Calculated properties

- B1 indium(III) arsenide: v2-sregTM electronic density of states near the Fermi level (within about 0.4 eV) 0.511 states/eV per atom
- zinc metatitanate (Cmc21), uniaxial [010] strain of +3%, laterally clamped: DFT-r2SCAN average nearest-neighbor distance 1.896 angstrom, minimum first-shell coordination distance d_min of O 1.848 angstrom, longest O–X distance (X = first-shell neighbor) 2.203 angstrom